{"compound": "crystal of GaSb with zinc doping of 10^20.2 per cm³, thermally annealed at 350 °C following 700 °C growth at anion share 0.6 under hydrogen at 10^−3 bar", "method": "HSE (33% exact exchange) defect energies in mass action", "log10 of the holes per cm³": 20.20, "log10 of the compensating charge per cm³": 16.76, "supersaturation [eV]": -0.234}
{"compound": "CuI:S (20% CuBr, [S] = 10^16.5 cm⁻³, growth temperature 350 °C, anion share 0.74)", "method": "VASP (PBEsol with hybrid band edges)", "log10 of the holes per cm³": 18.83, "acceptor level [eV]": 0.382, "log10 of the compensating charge per cm³": 18.47, "log10 of the solubility per cm³": 18.83, "supersaturation [eV]": -0.187}
{"compound": "GaSe, doped with 10^16.9 cm⁻³ Zn, grown at 550 °C with anion share 1", "method": "Our DFT code (r2SCAN)", "log10 of the holes per cm³": 16.53, "log10 of the solubility per cm³": 16.98, "supersaturation [eV]": -0.0250}
{"compound": "Nb-doped WS2 (10^18 cm⁻³) grown at 900 °C with an anion share of 1", "method": "VASP (PBEsol with hybrid band edges)", "log10 of the holes per cm³": 16.98, "acceptor level [eV]": 0.186, "log10 of the solubility per cm³": 20.38, "supersaturation [eV]": -1.08}
{"compound": "4H-SiC co-doped with Ga (10^19.5 cm⁻³) and Ge (10^20.7 cm⁻³) and grown at 2200 °C with an anion share of 1", "method": "Our DFT code (r2SCAN)", "log10 of the holes per cm³": 18.56, "log10 of the compensating charge per cm³": 14.51, "supersaturation [eV]": -0.172}
{"compound": "Hg-doped GaAs (10^20.1 cm⁻³) grown at 900 °C with an anion share of 0.42", "method": "VASP (PBEsol)", "log10 of the holes per cm³": 20.10, "supersaturation [eV]": 0.554}
{"compound": "SiGe alloy (Ge fraction: 30%, dopant: Ga, doping level: 10^20.1/cm³, growth temperature: 900 °C)", "method": "VASP (PBEsol)", "log10 of the holes per cm³": 20.10, "log10 of the solubility per cm³": 20.42, "supersaturation [eV]": -0.130}
{"compound": "4H-SiC, doped with 10^18 cm⁻³ Al, grown at 1700 °C with anion share 1", "method": "Our DFT code (r2SCAN)", "log10 of the holes per cm³": 17.45, "supersaturation [eV]": -1.48}